{"compound": "C12H24B2F8Na5NdO21", "space_group": "R32", "method": "r2SCAN+rVV10", "ab-plane hole mass [m₀]": 22}
{"compound": "K4BiH", "space_group": "Cmcm", "method": "r2SCAN+rVV10", "hole eff. mass (a direction) [m₀]": 0.56, "hole effective mass along the c axis [m₀]": 9.4, "m_h* along b [m₀]": 12}
{"compound": "Ba2CrUS6", "space_group": "C2/m", "method": "r2SCAN", "m_h* along b [m₀]": 2.2, "hole effective mass along the c axis [m₀]": 2.5}
{"compound": "thallium cerium actinium selenide (Tl2CeAcSe4)", "space_group": "P2/m", "method": "r2SCAN+rVV10", "m_h* along b [m₀]": 42}
{"compound": "Lu2O2Se", "space_group": "P6_3/mmc", "method": "r2SCAN", "ab-plane hole mass [m₀]": 0.64, "hole effective mass along the c axis [m₀]": 4.8}
{"compound": "SrY2IrO6", "space_group": "P21/c", "method": "r2SCAN", "hole mass 20° off the bc-plane normal [m₀]": 6.5, "m_h* along b [m₀]": 12, "valence-band hole effective mass at an angle of 20° to c [m₀]": 18}
{"compound": "InAsO3", "space_group": "Pnma", "method": "r2SCAN", "hole eff. mass (a direction) [m₀]": 1.8, "hole effective mass along the c axis [m₀]": 3.2, "m_h* along b [m₀]": 4.2}
{"compound": "calcium uranium phosphide (Ca3UP4)", "space_group": "P2/c", "method": "r2SCAN", "hole mass 2° off the bc-plane normal [m₀]": 2.3, "valence-band hole effective mass at an angle of 2° to c [m₀]": 4.6, "m_h* along b [m₀]": 6.7}
{"compound": "BaAg2SiS4", "space_group": "I222", "method": "r2SCAN", "hole eff. mass (a direction) [m₀]": 0.40, "m_h* along b [m₀]": 0.47, "hole effective mass along the c axis [m₀]": 0.66}
{"compound": "Li2Mg2TeO6", "space_group": "C2/m", "method": "r2SCAN", "hole effective mass at 6° from [101] [m₀]": 1.4, "m_h* along b [m₀]": 3.3, "hole effective mass at 8° from [10−1] [m₀]": 9.4}
{"compound": "KAu(N3)4", "space_group": "C2/c", "method": "r2SCAN", "m_h at 11° to [100] [m₀]": 4.3, "m_h* along b [m₀]": 6.7, "m_h* (11° from c*) [m₀]": 13}
{"compound": "silver platinum scandium oxide (AgPtScO4)", "space_group": "Imma", "method": "r2SCAN", "hole eff. mass (a direction) [m₀]": 1.2, "hole effective mass along the c axis [m₀]": 2.1, "m_h* along b [m₀]": 7.0}